{"formula": "a-InGaZnO4 (low density, 4.75 g/cc)", "case": "O atom (of a hydroxyl; neighbours Ga at 1.92 Å (which has 4 O), In at 2.15 Å (5 O); H at 0.973 Å; 0.97 Å from the defect) at interstitial H (charge +1; as a hydroxyl; nearest metals Ga at 2.6 Å, In at 2.8 Å, Ga at 2.9 Å, Zn at 3.0 Å and Zn at 3.4 Å)", "xc": "LAK on r²SCAN geometries", "remark": "such values missed their lab check; a learned potential made the glass", "quadrupole coupling C_Q of ¹⁷O [MHz]": -6.63, "field-gradient asymmetry η": 0.56}